DFT results

Compound & Space group & System & Theory & Remark & Result & measured \\
\hline
Ga2PSb & R3m & +1.2% uniaxial strain along [0001] & DFT-LDA & - & electronic DOS in a window of about ±0.2 eV centered on the Fermi energy 0.047 states/eV per atom & - \\
MoSe3 (molybdenum triselenide) & Imma & - & HSE & - & computed energy gap 0.00 eV & - \\
TiNb3CN3 & Pm-3m & - & DFT-LDA & - & computed energy gap 0.00 eV & - \\
Sc4Nb4Sn3Ge & I4mm & - & PET-OMAD-S (machine-learned potential) & - & volume per atom 20.4 Å³ per atom & - \\
Ag2ZnHfTe4 & I-42m & - & r²SCAN & - & volume per atom 32.1 Å³ per atom & - \\
ZrAuCu & P-6m2 & - & r²SCAN & - & ΔHf -0.40 eV atom⁻¹ & - \\
HfSiO4 & I41/amd & at 10 GPa & DFT-LDA & - & computed energy gap 5.52 eV & HfSiO4 (amorphous) at ambient pressure: band gap 6.0 eV \\
SnGeC2 & Cmmm & - & HISS & doubtful: it includes the strain energy of another functional's geometry & enthalpy of mixing ΔH_mix from the P42/mnm end members GeC and SnC 42.24 meV per atom & - \\
Sc2S2Se & R-3m & - & HSE06+D3 & - & computed energy gap 2.75 eV & - \\
MgZnGa6 & P4/mmm & - & HSE & - & electronic DOS in a window of about ±0.2 eV centered on the Fermi energy 0.325 states/eV per atom & - \\
Hf3BN & R3m & - & GGA-PBEsol & - & c-axis resistivity–mean free path product 19.32 10⁻¹⁶ Ω m²; Poisson's ratio (Voigt–Reuss–Hill average) 0.329; longitudinal acoustic velocity (polycrystalline average) 4.367 km/s; polycrystalline transverse sound velocity 2.203 km/s; Debye temperature from elastic constants 299.8 K & - \\
SiC & P3m1 & - & DFT-LDA & - & wavenumber of the lowest-lying optical phonon at the Brillouin zone centre (negative if imaginary) 165.1 cm^-1 & - \\
Ba6Sr2MgCa3 & Imm2 & -0.75% uniaxial strain along [100] & HSE & - & energy difference ΔE with respect to the unstrained lattice -0.972 meV per atom; uniaxial normal stress (compression negative) 0.080 GPa & - \\
Cd4Zn2S3Se3 & P3m1 & - & r²SCAN & - & Debye temperature from elastic constants 220.7 K & - \\
CaGaInS4 & P4/nbm & - & AM05 & - & computed energy gap 2.03 eV & - \\
CaPtSiGe2 & I4mm & +2.4% biaxial strain in the (110) plane & GGA-PBEsol & - & wavenumber of the lowest-lying optical phonon at the Brillouin zone centre (negative if imaginary) 93.80 cm^-1 & - \\